{"compound": "orthorhombic Zn₂CuMg", "space_group": "No. 65", "system": "same cell size and shape as MgAgZn₂", "method": "r2SCAN", "density of states within about 0.2 eV of the Fermi level [states/eV per atom]": 0.289, "mean Fermi velocity [10⁵ m/s]": 10.72, "Drude plasma energy (mean over directions) [eV]": 8.445, "resistivity times mean free path, ρλ (mean over directions) [10⁻¹⁶ Ω m²]": 8.617}
{"compound": "triclinic SnTiNb₂S₈", "space_group": "No. 2", "system": "uniaxial [001] strain of +3%, laterally clamped", "method": "mTASK", "density of states within about 0.4 eV of the Fermi level [states/eV per atom]": 0.373}